In experiments on Lu2O3 (Ia-3), the bulk modulus is 139 GPa (293 K).
Q: What does DFT-r2SCAN give for cubic Lu2O3?
A: The compression modulus is 163 GPa.